Calculated properties

| formula | symmetry | case | method | remark | kinematic threshold energy Eth of incident H ions for any lasting lattice damage [eV] | kinematic threshold energy Eth of incident He ions for any lasting lattice damage [eV] | kinematic threshold energy Eth of incident B ions for any lasting lattice damage [eV] | kinematic threshold energy Eth of incident F ions for any lasting lattice damage [eV] | kinematic threshold energy Eth of incident Ar ions for any lasting lattice damage [eV] | kinematic threshold energy Eth of incident As ions for any lasting lattice damage [eV] |
|---|---|---|---|---|---|---|---|---|---|---|
| AlSb | #216 | recoiling Sb atom, [-0.2 -1 -0.57] recoil in a 144-atom cell at 0 K, 4-fold Al coordination, launched 29° from the vector to a bonded neighbour, initial line of flight passing 1.3 Å from the Al atom 2.3 Å ahead | r2SCAN molecular dynamics | not checked against measurements; from the kinematics of one head-on collision with a free atom | 503 | 133 | 54.7 | 35.1 | 22.0 | 17.4 |
| Al2O3 | - | recoiling Al atom, structure: corundum, PKA coordination: 6 O, cell: 190 atoms, temperature: 0 K, recoil angle to [000-1]: ~3°, angle from head-on to a bonded neighbor: 61°, impact parameter: 0.2 Å (Al atom 3.8 Å ahead) | r2SCAN molecular dynamics | this method missed its lab check in oxides; from the kinematics of one head-on collision with a free atom | 108 | 33.3 | 18.4 | 15.5 | 15.6 | 19.3 |
| Sb2Te3 | - | recoiling Te atom, tetradymite structure, PKA bonded to 6 Sb, 140-atom supercell at 0 K, r2SCAN+rVV10 lattice constants, recoil direction [0.61 -1 0.39 -0.08], 37° off the nearest bond direction, impact parameter 1.6 Å to the Te atom 4.0 Å ahead | r2SCAN molecular dynamics | not checked against measurements; from the kinematics of one head-on collision with a free atom | 633 | 167 | 68.4 | 43.7 | 27.1 | 21.1 |
| WSe2 | - | recoiling Se atom, 2H, bonded to 3 W, 150 atoms at 0 K, r2SCAN+rVV10 lattice, kick [-1 0.24 0.76 0.03], 38° off bond, 1.0 Å impact parameter with the Se atom 3.1 Å ahead | r2SCAN molecular dynamics | not checked against measurements; from the kinematics of one head-on collision with a free atom | 522 | 142 | 61.4 | 41.6 | 29.1 | 26.0 |